Calculated properties

* orthorhombic Al4NiPt2Rh [Imm2], on the lattice of RhNiCu2Al4: DFT-r2SCAN mean nearest-neighbour distance 2.517 Å, mean first-shell distance at the Pt site 2.627 Å
* orthorhombic Se3Sn4Te [Cmmm], +2.4% biaxial strain in the (010) plane, other dimensions held: DFT-r2SCAN mean nearest-neighbour distance 3.036 Å, minimum first-shell distance around Se 2.980 Å, longest Se–neighbour distance in the first coordination sphere 3.127 Å
* monoclinic Ge2O6TiZr [Pm], on the lattice of Ge2HfZrO6: DFT-HSE06 mean nearest-neighbour distance 1.928 Å, avg. NN distance at the Ti site (6 neighbors) 2.063 Å
* tetragonal O2Zr [P4_2/nmc], +0.75% shear strain between [001] and [110]: DFT-HSE06 mean nearest-neighbour distance 2.072 Å, minimum first-shell distance around Zr 2.072 Å, longest Zr–neighbour distance in the first coordination sphere 2.073 Å
* MgS4Sc2 thiospinel, +3% uniaxial strain along [001], other dimensions held: DFT-PBEsol mean nearest-neighbour distance 2.502 Å, minimum first-shell distance around Sc 2.579 Å, longest Sc–neighbour distance in the first coordination sphere 2.599 Å
* Cd2PbSiP4 [I-42m], on the lattice of Cd2PbSiAs4: DFT-r2SCAN mean nearest-neighbour distance 2.465 Å, avg. NN distance at the P site (4 neighbors) 2.607 Å
* V6N [P-31m], on the lattice of Mn6N: DFT-PBEsol mean nearest-neighbour distance 1.849 Å, mean first-shell distance at the V site 1.849 Å
* rhombohedral As3Ga4In3Sb4 [R3m], +3.6% biaxial strain in the (0001) plane, other dimensions held: DFT-r2SCAN mean nearest-neighbour distance 2.648 Å, minimum first-shell distance around In 2.662 Å, longest In–neighbour distance in the first coordination sphere 2.867 Å
* PbSb2O6 [P-31m], -4.5% biaxial strain in the (0001) plane, other dimensions held: DFT-r2SCAN mean nearest-neighbour distance 2.014 Å, minimum first-shell distance around Sb 1.958 Å, longest Sb–neighbour distance in the first coordination sphere 1.958 Å
* rhombohedral Ge2N8SiTi3 [R3m], on the lattice of Sn3Ge2SiN8: DFT-r2SCAN mean nearest-neighbour distance 1.953 Å, avg. NN distance at the Ti site (6 neighbors) 2.113 Å
* rhombohedral CdGeMn2O6 [R3], on the lattice of MgMn2GeO6: DFT-r2SCAN mean nearest-neighbour distance 1.890 Å, avg. NN distance at the Cd site (6 neighbors) 2.256 Å
* orthorhombic FeOPdTe [Pmmn], spins 90° spiral: DFT-PBEsol mean nearest-neighbour distance 2.328 Å